- zinc germanium nitride [No. 166]: PET-OMAD-S+D3(BJ) (machine-learned potential) stiffness matrix element C44 65.05 GPa, Poisson's ratio νH in the Hill approximation 0.273, polycrystalline longitudinal sound velocity 7.089 km s⁻¹, S-wave velocity of the polycrystalline material 3.965 km s⁻¹, Debye temperature from elastic constants 625.8 K
- ordered Ta0.5Nb0.5Ru [No. 123]: PET-OMAD-S (machine-learned potential) stiffness matrix element C44 66.51 GPa